Simulation summary

La5Cu4Al [P4/mmm, no. 123] was studied in PET-OMat-S (machine-learned potential), where its elastic constant C44 equals 22.27 GPa, its Poisson's ratio (Hill average) equals 0.324, its longitudinal speed of sound in a polycrystal equals 3.480 km/s, its transverse speed of sound in a polycrystal equals 1.774 km/s and its elastic Debye temperature equals 202.4 K.

Within HSE06+D3(BJ), ScCuP2Se6 [P-31c, no. 163] (at the lattice parameters of ScAgP2Se6) is found to have a theoretical smallest direct gap of 1.930 eV.

W2Co3Al [P4/mmm, no. 123] was studied in PET-OMat-S (machine-learned potential) (remark: without LO-TO splitting), where its top optical phonon equals 349 cm⁻¹.

Within DFT-r2SCAN, La4CuO7 [C2/m] (-0.8% uniaxial strain along [100]) is found to have a lattice constant a of 13.24 Å, a lattice constant b of 4.064 Å, a lattice constant c of 9.189 Å, a density of 6.695 g/cm³, a mean distance to the nearest neighbour of 2.200 Å and a shortest distance from O to its first shell of neighbours of 1.903 Å.

Within PET-OMat-S (machine-learned potential), Co2Pb3 [P-3m1] is found to have a volume of 21.4 Å³ per atom.

Within r²SCAN+rVV10, Ti6C2O [P42/mnm, no. 136] is found to have a volume of 12.7 Å³ per atom.

Within WC, LuSbO4 [P21/c, no. 14] (remark: doubtful: it includes the strain energy of another functional's geometry) is found to have an energy of formation of -2.43 eV per atom.

Within PBEsol+DMFT, MgFe2B2 [I4/mmm, no. 139] (remark: not the ground state) is found to have a largest lasting moment of a d shell in the paramagnet of 0.714 μB, a largest instantaneous moment of a d shell of 1.831 μB and a mass enhancement of the quasiparticles of 1.907.

Within DFT-r2SCAN, Ti4Ru3Cu [C2/m, no. 12] is found to have a volume of 14.4 Å³ per atom.

Within MACE-MPA-0 (machine-learned potential), Bi2FeScO6 [P4/mmm] is found to have a volume of 12.8 Å³ per atom.

Within DFT (LDA), Rb2Al2As2O [C2/m, no. 12] is found to have a volume of 22.6 Å³ per atom.

Within vdW-DF-C09, K6GaBAs4 [C2] is found to have a hole mass (harmonic mean over directions) of 1.317 m_e.

Within GLLB-SC, GaAl3P4 [P-43m, no. 215] is found to have a mean electron mass of 0.32 electron masses.

Al2TaC2 [C2/m, no. 12] (ordered C2/m structure) was studied in HSE12s, where its density of states within about 0.4 eV of the Fermi level equals 0.242 states/eV per atom.

ZrGe3 [Cmcm] was studied in r²SCAN+SOC, where its volume equals 18.3 Å³ per atom.

Pb2STe [C2/m, no. 12] was studied in DFT-PBEsol, where its volume equals 29.2 Å³ per atom.

TiSn2Te6 [R-3] (R3 order with 33% unlike pairs) was studied in r²SCAN+D3(BJ), where its volume equals 30.4 Å³ per atom.

Within DFT-r2SCAN, Mn5Ni [Amm2, no. 38] is found to have a lattice constant a of 3.937 Å, a lattice constant b of 2.449 Å, a lattice constant c of 12.91 Å, a density of 8.891 g/cm³, a mean distance to the nearest neighbour of 2.414 Å and a shortest distance from Mn to its first shell of neighbours of 2.402 Å.

Within DFT (LDA), FeRh [Pmma, no. 51] (remark: not the ground state; doubtful) is found to have a mean Fermi velocity of 2.360 10⁵ m/s.

Within DFT-r2SCAN, Ga4SnSe8 [R3m, no. 160] is found to have a volume of 23.8 Å³ per atom.

Within DFT-HSE06, LiLuNiPb [F-43m, no. 216] (+1.5% isotropic strain within the (001) plane) is found to have a theoretical smallest direct gap of 0.901 eV, a hole mass (harmonic mean over directions) of 0.176 m_e, an energy relative to the unstrained cell of 3.556 meV/atom and a mean in-plane stress, positive in tension of 2.135 GPa.

cubic Pt3Al (+1% isotropic strain within the (111) plane) was studied in DFT-r2SCAN, where its volume equals 14.9 Å³ per atom.

KNiGaF6 [P312, no. 149] was studied in DFT-r2SCAN (remark: doubtful: two programs disagree under PBEsol), where its extinction coefficient at 193 nm equals 0.241.

Ta3NbMo2 [I4/mmm, no. 139] (ordering with I4/mmm symmetry, 67% of pairs unlike) was studied in DFT-r2SCAN, where its energy of formation equals -0.12 eV per atom.

HgIn4P4Se [R3m, no. 160] was studied in DFT (LDA) (remark: doubtful: it includes the strain energy of another functional's geometry), where its energy of formation equals -0.21 eV per atom.

Within MS1, NbCoCu4 [F-43m, no. 216] (remark: doubtful: a missing or small moment may come from starting with too little spin, or none) is found to have an energy of formation of 0.09 eV per atom.

CS2 [Cmce, no. 64] was studied in rVV10, where its volume equals 24.8 Å³ per atom.

Within BEEF-vdW, TiTa2SnSe8 [P2/m, no. 10] is found to have a density of states within about 0.4 eV of the Fermi level of 0.407 states/eV per atom.

C6F4Cl2 [P21/c, no. 14] was studied in rVV10, where its bulk modulus equals 11 GPa.

La4Ag2PbGa [R-3m, no. 166] was studied in DFT-r2SCAN, where its lattice constant a equals 5.459 Å, its lattice constant c equals 26.78 Å, its density equals 7.556 g/cm³, its mean distance to the nearest neighbour equals 3.251 Å, its shortest distance from Ag to its first shell of neighbours equals 3.242 Å and its longest distance from Ag to its first shell of neighbours equals 3.889 Å.

Within MS-B86bl, MgHg3SeSTe2 [Cm, no. 8] is found to have an energy of formation of -0.43 eV per atom.

Zr3As4 [I-43d, no. 220] was studied in SevenNet-l3i5 (machine-learned potential), where its energy of formation equals -0.92 eV per atom.